We ran r2SCAN+rVV10 on the reaction Si-N + HCl → Si-Cl + H-N of one molecule with one Si-N bond in silicon-rich hydrogenated amorphous silicon nitride (SiN:H) with 13% H (modelled as Si52N56H16) (at one 1.75 Å bond picked as typical, with the attacked Si bonded to 1 H and 3 N, and the leaving N to 3 Si at angles of 108° and 133° to the bond, in the product) (remark: the glass is a bond-switching model) and found that its Si(attacked)–N(leaving) distance is 3.31 Å, its interatomic distance from the attacked Si center to the Cl of the reacting molecule is 2.03 Å, its internuclear distance r from the transferred H to the Cl of the attacking molecule is 2.66 Å and its leaving N–transferred H separation is 1.01 Å.